{"formula": "V2N (divanadium nitride)", "sg": "No. 162", "case": "silver impurity atoms dissolved, rich limits set by the pure elements or spontaneous vacancies, ignoring other compounds", "xc": "RPBE on r2SCAN geometries", "remark": "the same calculation in r2SCAN missed its lab check", "equilibrium activation energy for diffusion by the V vacancy mechanism, relative to its most stable site (V-rich limit) [eV]": 4.73, "equilibrium Ea for V-vacancy-assisted diffusion from the ground-state site, N-rich [eV]": 3.46}